Formula & System & Theory & Remark & Result \\
\hline
Pca21-phase Hf$_{0.5}$Zr$_{0.5}$O$_2$ doped with 6.25% La and 6.25% Gd (cation-site basis) and containing 3.12% compensating O vacancies (O-site basis) & at zero stress, single quasirandom Hf$_{14}$Zr$_{14}$La$_2$Gd$_2$O$_{62}$ supercell without domain walls, tensor axes: 1 long axis, 3 along P (P = 0 in fluorite) & HSE06 & not checked against measurements & piezoelectric constant d33 -0.9 pm/V; piezoelectric constant d31 -1.4 pm/V; piezoelectric constant d32 -1.9 pm/V; piezoelectric constant d15 1.2 pm/V; piezoelectric constant d24 7.9 pm/V; piezoelectric constant d33,f of a clamped film (along c) -1.91 pm/V \\
ZrO$_2$ (polar orthorhombic, No. 29) doped with Ge and Ce on 6.25% and 6.25% of the cation sites respectively & at zero stress, single quasirandom Zr$_{28}$Ge$_2$Ce$_2$O$_{64}$ supercell without domain walls, tensor axes: 1 long axis, 3 along P (P = 0 in fluorite) & PBEsol & not checked against measurements; uncertain, as one strain is very soft & piezoelectric constant d33 -4.4 pm/V; piezoelectric constant d31 -1.9 pm/V; piezoelectric constant d32 -4.9 pm/V; piezoelectric constant d15 -7.2 pm/V; piezoelectric constant d24 21.9 pm/V \\
polar orthorhombic (Pca21) HfO2 with Sr on 3.12% of the cation sites, compensating vacancies on 1.56% of the O sites and uncompensated vacancies on 1.56% of the O sites & stress-free, one quasi-random Hf31SrO62 cell, single domain, axis 1 the long one and 3 along the polarization as counted from fluorite & HSE06 & not checked against measurements & piezoelectric constant d33 -1.9 pm/V; piezoelectric constant d31 -3.3 pm/V; piezoelectric constant d32 -1.8 pm/V; piezoelectric constant d15 -3.4 pm/V; piezoelectric constant d24 5.4 pm/V; piezoelectric constant d33,f of a clamped film (along c) -3.36 pm/V \\
ZrO$_2$ (orthorhombic, Pca21, polar) with 3.12% of the anions replaced by N and 3.12% by Cl & fully relaxed Zr$_{32}$O$_{60}$N$_2$Cl$_2$ supercell, single-domain, x_1 along the long axis and x_3 along P, with P referenced to fluorite & HSE06 & not checked against measurements & piezoelectric constant d33 -1.6 pm/V; piezoelectric constant d31 -5.2 pm/V; piezoelectric constant d32 -3.0 pm/V; piezoelectric constant d15 -5.3 pm/V; piezoelectric constant d24 6.5 pm/V; piezoelectric constant d33,f of a clamped film (along c) -3.80 pm/V \\
HfO$_2$ (polar orthorhombic, No. 29) doped with Sc and V on 9.38% and 9.38% of the cation sites respectively & at zero stress, single quasirandom Hf$_{26}$Sc$_3$V$_3$O$_{64}$ supercell without domain walls, tensor axes: 1 long axis, 3 along P (P = 0 in fluorite) & r²SCAN & not checked against measurements; uncertain, as one strain is very soft; functionals disagree widely & piezoelectric constant d33 -1.2 pm/V \\
wurtzite ZnO co-doped with Na (25% of cation sites) and In (25% of cation sites) & cell and ions relaxed to zero stress, one Zn$_{24}$Na$_{12}$In$_{12}$O$_{48}$ SQS cell, single ferroelectric domain & HSE06 & the same calculation in r2SCAN+rVV10 missed its lab check; uncertain, as one strain is very soft; functionals disagree widely & piezoelectric constant d33 38.7 pm/V \\
HfO$_2$:Eu (Pca2₁, 18.8% cation-site substitution, 4.69% of O sites vacant for charge balance) & at zero stress, single quasirandom Hf$_{26}$Eu$_6$O$_{61}$ supercell without domain walls, tensor axes: 1 long axis, 3 along P (P = 0 in fluorite) & r²SCAN+rVV10 & not checked against measurements; the polar phase is strongly distorted; a more distorted form of the stress-free polar phase is lower; functionals disagree widely & piezoelectric constant d33 -5.4 pm/V; piezoelectric constant d33,f of a clamped film (along c) -4.23 pm/V \\
HfO$_2$ (orthorhombic, Pca21, polar) with 3.12% of the anions replaced by N and 3.12% by H & fully relaxed Hf$_{32}$O$_{60}$N$_2$H$_2$ supercell, single-domain, x_1 along the long axis and x_3 along P, with P referenced to fluorite & r²SCAN+rVV10 & not checked against measurements & piezoelectric constant d33 -1.3 pm/V; piezoelectric constant d31 -2.4 pm/V; piezoelectric constant d32 -2.0 pm/V; piezoelectric constant d15 -2.4 pm/V; piezoelectric constant d24 6.0 pm/V; piezoelectric constant d33,f of a clamped film (along c) -2.60 pm/V \\